Task: estimate the r²SCAN result for Bi3AlO6 (space group Cmc21, #36).
Answer: energy separation ΔE to the next valence band 0.00 eV

Task: estimate the r²SCAN result for Lu2(CN2)3 (space group R-3c, #167).
Answer: energy separation ΔE to the next valence band 0.00 eV

Q: What does r²SCAN give for normal spinel MgIn2O4?
A: The energy separation ΔE to the next valence band is 0.00 eV.

Task: estimate the r²SCAN result for YPS4 (space group I41/acd, #142).
Answer: energy separation ΔE to the next valence band 0.00 eV

Task: estimate the r²SCAN result for AcSb5O12 (space group R-3m, #166).
Answer: energy separation ΔE to the next valence band 0.09 eV

Task: estimate the r²SCAN result for SrTi(PO4)2 (space group C2/c).
Answer: energy separation ΔE to the next valence band 0.00 eV

Task: estimate the r²SCAN result for ErCo(CN)6 (space group P63/mmc, #194).
Answer: energy separation ΔE to the next valence band 0.00 eV

Task: estimate the r²SCAN result for KNbB2O6 (space group Pmn21).
Answer: energy separation ΔE to the next valence band 0.00 eV

Task: estimate the r²SCAN result for BiInO3 (space group C2/c).
Answer: energy separation ΔE to the next valence band 0.00 eV

Task: estimate the r2SCAN+rVV10 result for Ba2SrCaTe4 (space group P2/m, #10).
Answer: energy separation ΔE to the next valence band 0.00 eV

Q: What does r2SCAN+rVV10 give for Cs2PtPo2 (space group Immm, #71)?
A: The energy separation ΔE to the next valence band is 0.19 eV.

Task: estimate the r2SCAN+rVV10 result for C15H11NO2 (space group P-1, #2).
Answer: energy separation ΔE to the next valence band 0.09 eV

Q: What does r2SCAN+rVV10 give for Rb2K3InBr6 (space group C2/m, #12)?
A: The energy separation ΔE to the next valence band is 1.26 eV.

Task: estimate the r²SCAN result for CaLaON (space group Pbcm, #57).
Answer: energy separation ΔE to the next valence band 0.00 eV

Task: estimate the r2SCAN+rVV10 result for Y6NiBr10 (space group P-1, #2).
Answer: energy separation ΔE to the next valence band 0.11 eV

Task: estimate the r²SCAN result for ScIn(AsO4)2 (space group I-4m2, #119).
Answer: energy separation ΔE to the next valence band 0.08 eV

Task: estimate the r²SCAN result for K3CaZn2F9 (space group P-3m1, #164).
Answer: energy separation ΔE to the next valence band 0.00 eV

Task: estimate the r2SCAN+rVV10 result for BiAlBr6 (space group P-1, #2).
Answer: energy separation ΔE to the next valence band 0.00 eV

Q: What does r²SCAN give for pyrite-type RuTe2?
A: The energy separation ΔE to the next valence band is 0.00 eV.

Q: What does r²SCAN give for Li2YAtO6 (space group R-3, #148)?
A: The energy separation ΔE to the next valence band is 0.00 eV.

Q: What does r2SCAN+rVV10 give for Rb2AgVS4 (space group Fddd, #70)?
A: The energy separation ΔE to the next valence band is 0.00 eV.

Q: What does r2SCAN+rVV10 give for BaAg2Cl8 (space group I422, #97)?
A: The energy separation ΔE to the next valence band is 0.00 eV.

Task: estimate the r²SCAN result for HfF4 (space group C2/c, #15).
Answer: energy separation ΔE to the next valence band 0.00 eV

Task: estimate the r2SCAN+rVV10 result for Ba2I3Br (space group C2/m, #12).
Answer: energy separation ΔE to the next valence band 0.05 eV